crystal  symmetry  system  method  result
(001) Sb1 Se3 Si1 surface  No. 14  -  r2SCAN+rVV10  surface energy per unit area 0.2 J/m2
Fe2 K1 O8 Rb1 Si2  No. 4  -  r2SCAN+U+rVV10  cell volume per atom 15 Å³ per atom
Ga1 Hg1 La1 O6 Ti1  No. 7  -  r2SCANh, of the electrons alone, at long wavelengths  RI 2.312; double refraction 0.063
Cs2SeO3  P-3m1  (0001) surface  r2SCAN  ionisation energy 3.9 eV